Simulation summary

Calculations on the (10-10) surface of Sc4Zn3Si (space group R-3m) (5.4 Å film) with r2SCAN+D3(BJ) (remark: doubtful: it includes the strain energy of another functional's geometry) yield a specific surface energy of 1.72 J m⁻².
Calculations on the (11-20) surface plane of NiPtCo2Fe2 (space group P-3m1, No. 164) (8.1-Å-thick slab) with r2SCAN yield a specific surface energy of 2.30 J m⁻².
Calculations on the (001) surface plane of ZrIn2Cl6 (space group C2/m, No. 12) (5.7-Å-thick slab) with SOGGA (remark: doubtful: it includes the strain energy of another functional's geometry) yield a specific surface energy of 0.02 J m⁻².
Calculations on the (110) surface plane of TaN (space group I4_1md, No. 109) (5.1-Å-thick slab) with HISS+SOC (remark: doubtful: it includes the strain energy of another functional's geometry) yield a specific surface energy of 3.47 J m⁻².
Calculations on the (110) surface plane of ZrHf2C3 (space group I4/mmm, No. 139) (6.9-Å-thick slab) with MACE-MPA-0 (machine-learned potential) yield a specific surface energy of 2.02 J m⁻².
Calculations on the (11-20) surface plane of NiPt2PdGe2 (space group P3m1, No. 156) (6.0-Å-thick slab) with HSE06 (remark: doubtful: it includes the strain energy of another functional's geometry) yield a specific surface energy of 1.53 J m⁻².
With r2SCAN, we obtain for the (010) surface of HfTiMo2N4 (space group C2/m) (5.8 Å film) a specific surface energy of 2.10 J m⁻².
Calculations on the (110) surface plane of PbAg2Br4 (space group C2/m, No. 12) (8.5-Å-thick slab) with PET-MAD-S 1.6 (machine-learned potential) yield a specific surface energy of 0.15 J m⁻².
With HSE06, we obtain for the (100) surface plane of Be2RaP2 (space group I4/mmm, No. 139) (11.3-Å-thick slab) a specific surface energy of 0.76 J m⁻².
With HSE06, we obtain for the (10-10) surface plane of Nb2YB6 (space group P6/mmm, No. 191) (14.1-Å-thick slab) (remark: doubtful: it includes the strain energy of another functional's geometry) a specific surface energy of 3.90 J m⁻².
Calculations on the (110) surface plane of CdPb4S5 (space group I4, No. 79) (19.4-Å-thick slab) with r2SCAN yield a specific surface energy of 0.27 J m⁻².
Calculations on the (101) surface plane of Ni4Rh3 (space group I4/mmm, No. 139) (7.8-Å-thick slab) with r2SCAN+rVV10 (remark: doubtful: it includes the strain energy of another functional's geometry) yield a specific surface energy of 2.68 J m⁻².
With r2SCAN, we obtain for the (100) surface plane of Ag6La5Sr (space group Cmmm, No. 65) (8.0-Å-thick slab) a specific surface energy of 0.79 J m⁻².
Calculations on the (110) surface plane of Ni4PtCo4 (space group I4/mmm, No. 139) (15.9-Å-thick slab) with PBEsol yield a specific surface energy of 2.99 J m⁻².
With HSE06, we obtain for the (11-20) surface plane of HgCd3Te4 (space group P3m1, No. 156) (11.5-Å-thick slab) a specific surface energy of 0.17 J m⁻².
Calculations on the (001) surface plane of Sn2In (space group I4/mmm, No. 139) (7.4-Å-thick slab) with r2SCAN yield a specific surface energy of 0.39 J m⁻².
Calculations on the (110) surface plane of Ag2Pt3 (space group I4/mmm, No. 139) (3.9-Å-thick slab) with MACE-MPA-0 (machine-learned potential) yield a specific surface energy of 1.45 J m⁻².
With HSE03+SOC, we obtain for the (110) surface plane of CuIr2Sc3 (space group P4/mmm, No. 123) (6.7-Å-thick slab) (remark: doubtful: it includes the strain energy of another functional's geometry) a specific surface energy of 1.72 J m⁻².
With EAM (force field), we obtain for the (11-20) surface plane of MoTa2Ti6 (space group P-3, No. 147) (7.8-Å-thick slab) (remark: doubtful) a specific surface energy of 1.59 J m⁻².
Calculations on the (111) surface plane of In2Pd (space group Fm-3m, No. 225) (11.0-Å-thick slab) with MACE-MPA-0 (machine-learned potential) yield a specific surface energy of 0.61 J m⁻².
With BEEF-vdW, we obtain for the (11-20) surface plane of NiSrGe2 (space group R-3m, No. 166) (6.0-Å-thick slab) (remark: doubtful: it includes the strain energy of another functional's geometry) a specific surface energy of 0.77 J m⁻².
Calculations on the (11-20) surface plane of NiSrF6 (space group R-3m, No. 166) (3.6-Å-thick slab) with HISS (remark: doubtful: it includes the strain energy of another functional's geometry) yield a specific surface energy of 0.24 J m⁻².
Calculations on the (001) surface of Sc2S3 (space group Fddd) (10.9 Å film) with PET-MAD-S 1.6 (machine-learned potential) yield a specific surface energy of 0.62 J m⁻².
With HSE06, we obtain for the (001) surface plane of In2NiY (space group Cmcm, No. 63) (10.9-Å-thick slab) (remark: doubtful: it includes the strain energy of another functional's geometry) a specific surface energy of 1.45 J m⁻².
With MACE-MPA-0 (machine-learned potential), we obtain for the (100) surface plane of Cu7Ag (space group I4/mmm, No. 139) (3.7-Å-thick slab) a specific surface energy of 1.23 J m⁻².
With HSE06, we obtain for the (001) surface of LaFeSi2 (space group Cmcm) (4.0 Å film) (remark: doubtful: it includes the strain energy of another functional's geometry) a specific surface energy of 1.03 J m⁻².
With r2SCAN, we obtain for the (010) surface of UAs2 (space group Pnma) (7.6 Å film) (remark: doubtful: it includes the strain energy of another functional's geometry) a specific surface energy of 1.00 J m⁻².
Calculations on the (010) surface plane of Al2B3As3Sb2 (space group Imm2, No. 44) (3.7-Å-thick slab) with rev-vdW-DF2 (remark: doubtful: it includes the strain energy of another functional's geometry) yield a specific surface energy of 0.71 J m⁻².
Calculations on the (110) surface plane of Al2O3 (space group C2/c, No. 15) (9.3-Å-thick slab) with LAK (remark: doubtful: it includes the strain energy of another functional's geometry) yield a specific surface energy of 1.50 J m⁻². In experiments on Al2O3 (phase not stated), the mean surface energy is 0.905 J/m² (polycrystal).
Calculations on the (10-10) surface plane of In3AgPt2Y3 (space group P-62m, No. 189) (13.3-Å-thick slab) with HSE06 (remark: doubtful: it includes the strain energy of another functional's geometry) yield a specific surface energy of 1.41 J m⁻².
With MACE-MPA-0 (machine-learned potential), we obtain for the (11-20) surface of Sr2RhZn (space group R3m) (6.5 Å film) a specific surface energy of 0.58 J m⁻².
With HSE06, we obtain for the (111) surface plane of AuCu3-type In3Yb (7.9-Å-thick slab) (remark: doubtful: it includes the strain energy of another functional's geometry) a specific surface energy of 0.66 J m⁻².